Calculated properties

Compound & Case & Functional & Remark & Thermodynamic threshold (T = 0 K) [eV] \\
\hline
the gas-phase ion-pair formation e⁻ + SiCl3(NEtMe) → SiCl2(NEtMe)⁺ + Cl⁻ + e⁻ & - & CCSD(T)//ωB97X-D3(BJ) & not checked against measurements & 7.76 \\
the gas-phase dissociative ionization e⁻ + ZrCl3(hmds) → ZrCl3 + hmds⁺ (rearranged) + 2 e⁻ & hmds: bis(trimethylsilyl)amido & B2GP-PLYP-D3(BJ)//ωB97X-D3(BJ) & not checked against measurements & 10.47 \\